Simulation summary

hydroxylated (0001) slab of wurtzite ZnO (bridging OH: 5.6 nm⁻²), surface O atom (bonded to H and Zn, and to Si of the adsorbate; donating an H bond to O; 0.7 Å above the adsorbate-free surface's top heavy atom) beside intact adsorbed SiH4, coverage 0.92 per nm² / r2SCAN ΔSCF on r2SCAN+rVV10 geometries (remark: its lab check passed, but had no case like this; the slab has an unscreened polarization field; at best metastable, as a reacted form is lower; a bond of the surface opens) / O 1s XPS shift due to final-state effects, measured from the substrate's own peak: 1.15 eV